First-principles data

Formula  System  Method  Electric dipole moment [D]
gaseous SbO2  name: antimony dioxide  ωB97M-V without VV10//ωB97X-D3(BJ)  4.01
gaseous NiO(OH)  name: hydroxooxonickel  ωB97M-V without VV10//ωB97X-D3(BJ)  1.82